Simulation summary

Task: estimate the DFT-PBEsol result for cubic CdPt₃ (No. 221) (+1.6% biaxial strain in the (001) plane).
Answer: mean density of states in a window of roughly ±0.2 eV centred on EF 0.906 states/eV per atom, average vF 4.354 10⁵ m/s, strain-induced change in total energy 4.513 meV atom⁻¹ and direction-averaged in-plane stress σip (positive for tension) 2.690 GPa

Q: What does DFT-r2SCAN give for tetragonal CoFe₂ (No. 139)?
A: The mean density of states in a window of roughly ±0.2 eV centred on EF is 0.345 states/eV per atom, the average vF is 6.093 10⁵ m/s, the DOS spin polarization near EF is -18.61 % and the maximum atom-resolved spin moment is 2.936 μB.